Compound	Symmetry	System	experimental value	Theory	Remark	Result
monoclinic zirconia	-	(0 1 0)-oriented surface, 10.4 Å film	ZrO2 (phase not stated): electron affinity 2.5 eV	r2SCAN	-	electron affinity χ 1.2 eV
cubic indium nitride	-	(1 1 0)-oriented surface, 7.1 Å film	-	LDA	doubtful: it includes the strain energy of another functional's geometry	surface energy σ 1.6 J/m^2
SiGe	Imm2	(010) surface, 19.4 Å film, hydrogen-capped	-	HSE06	-	theoretical direct band gap 1.171 eV
alpha-quartz silica	-	(0001)-oriented surface, 9.1 Å film	SiO2 (quartz, P3121): mean surface energy 0.78 J/m² (powder)	r2SCAN	doubtful: it includes the strain energy of another functional's geometry	surface energy σ 2.6 J/m^2
HfZrN2	P-6m2	(11-20) surface, 4.8 Å film	-	WC	doubtful: it includes the strain energy of another functional's geometry	surface energy σ 2.9 J/m^2
trigonal ZrNbMo2S8	No. 156	Fe_Mo (site 2 of 2), 1 in 6	-	vdW-DF-C09	doubtful: it includes the strain energy of another functional's geometry	energy of substitution 2.8 eV
cubic NiRu3Si8	No. 221	-	-	PBE	-	DOS near E_F (about ±0.4 eV) 0.492 states/eV per atom; excess enthalpy over a mechanical mixture of Fm-3m NiSi2 and Fm-3m RuSi2 -38.06 meV/atom
PbSn4Se5	I4/mmm	(110) surface, 9.0 Å film	-	PBEsol	doubtful	surface energy σ 0.2 J/m^2